Within r²SCAN, an In vacancy near the interface of amorphous Al2O3 on bixbyite In2O3(001) (3.7 Å into the bixbyite In2O3 from interface 1) (remark: one site in one model; a metastable level in HSE06; the same calculation in HSE06 missed its lab check) is found to have a transition level above valence band of bixbyite In2O3 (0/-1) of 1.33 eV, a transition level above valence band of bixbyite In2O3 (-1/-2) of 0.66 eV and a transition level above valence band of bixbyite In2O3 (-2/-3) of 1.13 eV.